r2SCAN+rVV10 run on trigonal SbTe3 [P-3m1], (01-12)-oriented surface finished: electron work function = 4.80 eV
r2SCAN run on Hf12Re3Os6Ag5 [Cmmm], (100) surface finished: electron work function = 4.21 eV